- rhombohedral AgRhS2 (R-3m): r2SCAN shifted to the HSE06 gap calculated onset above band gap 0.51 eV, onset of direct absorption at 10 per μm 2.31 eV, direct absorption at 589 nm 0.00 per μm, efficiency of an ideal solar cell 0.5 μm thick by direct absorption 14.0 %
- hexagonal CaLaPt4In2 (P-6m2): r2SCAN meta-GGA (remark: metallic, and in good metals electrons carry most of the heat) bulk over shear modulus 2.90, longitudinal sound speed 3.58 km/s, transverse sound speed 1.74 km/s, mean sound speed 1.96 km/s, Debye temperature 210 K, minimum lattice thermal conductivity 0.51 W/(m K)
- tetragonal MnPd4Au4 (I4/mmm): r2SCAN meta-GGA interband ε2 (0.5 eV) 25, interband ε2 (0.75 eV) 16, interband ε2 (1 eV) 23, interband ε2 (1.25 eV) 23, interband ε2 (1.5 eV) 20, interband ε2 (2 eV) 16
- BaGdCuSe3 (Cmcm): r2SCAN+rVV10 hole mass (along a) 0.46 m_e, hole mass (along c) 1.3 m_e, hole mass (along b) 1.5 m_e